Simulation summary

Crystal & Case & Method & Remark & Length of the P-Si bond created by the reaction, measured in the product [angstrom] & Length of the H-Ge bond created by the reaction, measured in the product [angstrom] \\
\hline
bare Si$_{0.5}$Ge$_{0.5}$(100) slab whose surface dimers are buckled with p(2×2) periodicity & reaction PH3 → PH2* + H*, in-plane cell area 1.22 nm² & r2SCAN+rVV10 & one random arrangement of the alloy & 2.27 & 1.53 \\